DFT results

## TaSn$_2$S$_4$Se$_2$ [C2/m]
r²SCAN+D3(BJ)-ATM results
remark: doubtful: it includes the strain energy of another functional's geometry
formation energy: -0.69 eV/atom

## LiRuO$_3$ [C2/m]
DFT (PBEsol) results
formation energy: -1.32 eV/atom

## CaZn$_3$In$_4$N$_4$ [I4mm]
AM05 results
remark: doubtful: it includes the strain energy of another functional's geometry
formation energy: 0.09 eV/atom

## KGaH2 [Cmcm]
DFT (PBEsol) results
formation energy: -0.24 eV/atom

## Zr4NiBi2 [I4/mcm]
HSE06 hybrid DFT results
remark: doubtful: it includes the strain energy of another functional's geometry
formation energy: -0.43 eV/atom

## SnAt2 [P63mc], sheet, 1 layer
DFT (PBEsol) results
remark: doubtful: it includes the strain energy of another functional's geometry
formation energy: -0.53 eV/atom

## ZnInF$_6$ [R-3]
DFT-LDA results
remark: doubtful: it includes the strain energy of another functional's geometry
formation energy: -2.17 eV/atom

## MgHgSe2 [Cm]
PET-MAD-S 1.6 (machine-learned potential) results
formation energy: -0.85 eV/atom

## ordered Si$_{0.5}$Ge$_{0.4}$Sn$_{0.1}$ [C2]
vdW-DF-cx results
remark: doubtful: it includes the strain energy of another functional's geometry
formation energy: 0.04 eV/atom

## Sc4AsTe3 [I4/mmm]
r2SCAN meta-GGA results
formation energy: -1.38 eV/atom

## Nb$_4$TeSe$_3$S$_4$ [Pm]
HSE06+D3(BJ) results
remark: doubtful: it includes the strain energy of another functional's geometry
formation energy: -0.99 eV/atom

## Fr$_2$Tl$_3$I$_5$ [C2/m]
HSE06 hybrid DFT results
formation energy: -1.15 eV/atom

## BeZn2Hg2Te5 [Pm]
PET-OMAD-S (machine-learned potential) results
formation energy: -0.24 eV/atom

## VSn$_3$SSe$_7$ [Cm]
BEEF-vdW results
remark: doubtful: it includes the strain energy of another functional's geometry
formation energy: -0.37 eV/atom

## MnCr2O8 [P-3], sheet, 1 layer
HSE06 hybrid DFT results
remark: doubtful: it includes the strain energy of another functional's geometry
formation energy: -1.34 eV/atom

## SnSeO$_5$ [C2/c]
MACE-MPA-0 (machine-learned potential) results
formation energy: -1.11 eV/atom

## Mn$_3$Fe$_4$Co [Pmm2]
rev-vdW-DF2 results
remark: doubtful: it includes the strain energy of another functional's geometry
formation energy: -0.03 eV/atom

## Sc$_3$RuGa$_2$Al$_2$Zn [Amm2]
DFT (PBEsol) results
formation energy: -0.60 eV/atom

## MgLaRhSi$_2$ [I-4m2]
DFT-LDA results
remark: doubtful: it includes the strain energy of another functional's geometry
formation energy: -0.76 eV/atom

## Zr4Ta2C5 [C2/m]
MACE-MPA-0 (machine-learned potential) results
formation energy: -0.83 eV/atom

## Ge3Sn4Si [I-42m]
rSCAN results
remark: doubtful: it includes the strain energy of another functional's geometry
formation energy: 0.06 eV/atom

## Ti4FeRh [P4/mmm]
r²SCAN+rVV10 results
formation energy: -0.38 eV/atom

## Co$_2$NiPtCu$_6$ [Pm]
N12 results
formation energy: 0.02 eV/atom

## Y$_2$GeO$_5$ [C2/c]
SevenNet-0 (machine-learned potential) results
formation energy: -2.96 eV/atom

## PtCo$_5$Al$_6$ [Cmmm]
DFT (PBEsol) results
formation energy: -0.66 eV/atom

## Sc5P4O [I4]
SCAN results
remark: doubtful: it includes the strain energy of another functional's geometry
formation energy: -1.93 eV/atom

## Ag$_{12}$Sn$_3$Sb [Fmm2]
DFT (PBEsol) results
formation energy: -0.04 eV/atom

## ordered WS$_{1.5}$Te$_{0.5}$ [C2/m], nanosheet, 1 layer thick
r²SCAN+SOC results
remark: doubtful: it includes the strain energy of another functional's geometry
formation energy: -0.65 eV/atom

## Sc$_6$Zn$_5$Sn [Cmmm]
r²SCAN+rVV10 results
formation energy: -0.48 eV/atom

## Ta$_2$CSeTe [P3m1], nanosheet, 1 layer thick
HSE06+D3(BJ) results
remark: doubtful: it includes the strain energy of another functional's geometry
formation energy: -0.65 eV/atom

## MgCdSc$_3$Ag [I4/mmm]
DFT (PBEsol) results
formation energy: -0.23 eV/atom

## Co2ZnGe [P4/mmm]
MACE-MPA-0 (machine-learned potential) results
formation energy: -0.12 eV/atom